The complex formed by Ti substituting for In and the O self-interstitial in bixbyite In₂O₃ (No. 206) (charge 0, spin 1/2, on the In site with 6 O at a mean 2.19 Å, about C1 symmetry, nucleus: In with 6 O at 2.12 to 2.27 Å, 2.64 Å from the atom with the most spin) was studied in PBEsol on HSE06 geometries (remark: this charge is never the stable one; the sign means little, as η is near 1), where its quadrupole coupling eQVzz/h of ¹¹⁵In equals 149 MHz.